Calculated properties

With r2SCAN, we obtain for RaIn4Te7 in Pc a B0 of 19 GPa.

Calculations on Y8O7 in Fm-3m with r2SCAN yield a B0 of 141 GPa.

Calculations on RuAs in Pnma with r2SCAN yield a B0 of 188 GPa.

With r2SCAN, we obtain for LaRu3B2 in P6/mmm a B0 of 222 GPa.

With r2SCAN, we obtain for monoclinic Mg1 N6 Ta2 Ti2 in C2, monoclinic a B0 of 227 GPa.

With PBEsol, we obtain for orthorhombic Al1 B6 Cr6 Si2 in Cmmm, orthorhombic a B0 of 273 GPa.

With r2SCAN, we obtain for hexagonal B8 Hf3 Sn1 Ti2 in P-6m2, hexagonal a B0 of 213 GPa.

Calculations on tetragonal Ag4 Al8 Ca1 Si1 in P4mm, tetragonal with r2SCAN yield a B0 of 87 GPa.

Calculations on HgZnGeTe4 in I-4 with r²SCAN+rVV10 yield a B0 of 31 GPa.

Calculations on Bi2Hg4TaO3F7 in Pc with r²SCAN+rVV10 yield a B0 of 69 GPa.

Calculations on GaSiPN4 in I212121 with r2SCAN yield a B0 of 250 GPa.

With r2SCAN, we obtain for monoclinic Al1 K3 O3 in C2/m, monoclinic a B0 of 46 GPa.